4H-SiC, silicon vacancy complexed with a bismuth-for-silicon substitution, ground-state configuration along the migration path
functional: HSE06
remark: a rival form or path lies close; the supercell may bias an open shell's anisotropy; not checked against measurements
lowest eigenvalue of the elastic dipole tensor in charge state -2, with the Fermi level at the VBM (positive for lattice expansion): -7.4 eV
intermediate principal double-force moment of the defect (elastic dipole, positive = expansive), charge -2, Fermi level at the top of the valence band: 12.9 eV
elastic dipole tensor, max. principal value (q = -2, E<sub>F</sub> at VBM, > 0 for expansion): 19.0 eV

layered hexagonal (held flat) AlN with In on 8.33% of the cation sites, clamped to the wurtzite phase's (0001) plane at -2% biaxial strain, one quasi-random Al44In4N48 cell
functional: HSE06 on r2SCAN+rVV10 geometries
remark: not checked against measurements
valence band offset (this phase's VBM minus the wurtzite film's, aligned on the anions): 1.28 eV
bottom of the conduction band relative to that in the wurtzite film after aligning at the anion sites: 0.61 eV

iridium–lead neutral-atom pair in isolation, lowest-lying state found, measured from the free-atom dissociation limit
functional: scalar-relativistic CCSD(T)
remark: not checked against measurements
interatomic potential energy U(r) at r = 0.45 Å: 8223.3 eV
interatomic potential energy U(r) at r = 1 Å: 377.0 eV
interatomic potential energy U(r) at r = 1.1 Å: 241.9 eV

amorphous In-Ga oxide (In:Ga = 3:1), Ga atom (bonded to 4 O at 1.82 to 1.86 Å) (the lower in coupling of 2 such), defect-free, quenched sample 4
functional: HSE06 on r2SCAN geometries
remark: such values missed their lab check; a learned potential made the glass
C_Q(⁷¹Ga): 9.4 MHz

gaseous P(O)H, name: hydridooxophosphorus
functional: binary-encounter-Bethe (BEB) theory on Hartree-Fock orbitals with an ωB97M-V threshold
remark: not checked against measurements
total electron-impact ionization cross section at 12 eV: 0.205 Å²
total electron-impact ionization cross section at 15 eV: 0.621 Å²
total electron-impact ionization cross section at 20 eV: 1.63 Å²
total electron-impact ionization cross section at 30 eV: 3.19 Å²
total electron-impact ionization cross section at 50 eV: 4.49 Å²
total electron-impact ionization cross section at 70 eV: 4.81 Å²

an isolated pair of neutral Ru and Lu atoms, lowest electronic state found, relative to the separate atoms
functional: scalar-relativistic Hartree-Fock
remark: not checked against measurements
interatomic potential energy U(r) at r = 0.35 Å: 10422.5 eV
interatomic potential energy U(r) at r = 0.4 Å: 7122.3 eV
interatomic potential energy U(r) at r = 0.45 Å: 4975.7 eV
interatomic potential energy U(r) at r = 0.5 Å: 3483.9 eV
interatomic potential energy U(r) at r = 0.6 Å: 1825.7 eV
interatomic potential energy U(r) at r = 0.7 Å: 1032.0 eV

amorphous phase of CaMgSi<sub>2</sub>O<sub>6</sub>, reaction Mg-O + H2O → Mg-OH + H-O of one molecule with one Mg-O bond, at one 2.02 Å bond picked for a low transition state and for a low product, with the attacked Mg bonded to 5 O, and the leaving O to 1 Si, 1 Mg and 1 Ca at angles of 88° and 118° to the bond
functional: rev-vdW-DF2 on r2SCAN+rVV10 geometries
remark: barely checked against measurements; a learned potential made the glass; other bonds change too; probably about 0.2 eV too low, to judge by coupled cluster on molecules; the search is unsure in glasses with a metal; the attacked bond doesn't fully break; includes a lasting rearrangement of the glass
energy of the activated complex relative to the free gas and the bare glass: -0.90 eV

a free-standing (011) film of 4 cation layers cut from polar orthorhombic (Pca21) Hf0.5Zr0.5O2, polar axis c, Hf and Zr in alternate planes, with 1 × (OH⁻ added on the positive face and H⁺ added on the negative face) per 37 Å² cell
functional: HSE06 on r2SCAN+rVV10 geometries
remark: not checked against measurements
γ<sub>surf</sub> (mean of both faces, relative to the crystal and free H2O at 0 K): 0.98 J/m²
energy with respect to the bulk monoclinic (P21/c) phase and isolated H<sub>2</sub>O at 0 K: 639.5 meV per cation
parent bulk phase energy with the monoclinic (P21/c) bulk set to zero: 66.5 meV per cation
ΔE<sub>rxn</sub> per pair of charges added to the faces (clean-slab reference, H<sub>2</sub>O consumed, exothermic if negative): -3.103 eV

2H-WSe<sub>2</sub>, interstitial hydrogen atom complexed with a nitrogen-for-selenium substitution, 2H polytype, at the measured lattice, charge 0, C3v symmetry, local vibrational mode: the highest of 5, mainly a stretch of N-H
functional: PBEsol
harmonic frequency: 3362 cm⁻¹

SiH<sub>2</sub>N(CH<sub>3</sub>)<sub>2</sub>* fragmentation step giving N(CH<sub>3</sub>)<sub>2</sub>* + SiH<sub>2</sub>* on an Mo(111) slab
functional: harmonic transition-state theory on RPBE//rev-vdW-DF2
base-10 logarithm of the forward reaction rate constant in s⁻¹ at 200 °C: 9.0
base-10 logarithm of the forward reaction rate constant in s⁻¹ at 300 °C: 9.9
base-10 logarithm of the forward reaction rate constant in s⁻¹ at 400 °C: 10.5
300 °C reverse rate constant per site at unit coverages, log10(k/s⁻¹): 9.0

otherwise H-covered Si(001)-2×1 with unrebonded SB steps, reaction GeH2(g) → GeH2* (addition to dangling bonds; the Ge atom bridges the two sites) at two neighbouring atoms of a step's edge (bare Si and bare Si), 4.73 nm² cell
functional: HSE06-D3(BJ)//r2SCAN+rVV10
remark: not checked against measurements
energy change on going from the separated reactants to the product: -3.48 eV

aqueous equilibrium [Au(S2O3)(H2O)]⁻ + S2O3²⁻ ⇌ [Au(S2O3)2]³⁻ + H2O, ligand, in any protonation state: thiosulfate
functional: PBE0-D3(BJ)/SMD//B3LYP-D4 with no outer waters
remark: the same calculation in ωB97M-V/SMD missed its lab check; the method's mean absolute error on like measurements is 8.8 log units
lg K for complex formation at 25 °C: 19.0